First-principles data

Task: estimate the DFT (PBEsol) result for the (11-20) surface plane of ZrNiCuAl (P-6m2, No. 187) (4.1 Å thick).
Answer: computed VBM–CBM gap 0.0 eV

Task: estimate the HSE06 hybrid DFT result for the (100) surface plane of GaAlAsSb (Pmm2, No. 25) (6.3 Å thick).
Answer: computed VBM–CBM gap 0.4 eV

Q: What does HSE06 hybrid DFT give for the (11-20) surface of Ga2Al2N3P (R3m) (4.9 Å film)?
A: The computed VBM–CBM gap is 1.7 eV.

Q: What does DFT (PBEsol) give for the (001) surface of ThCrS3 (Pnma) (8.8 Å film) (remark: not the ground state)?
A: The computed VBM–CBM gap is 0.0 eV.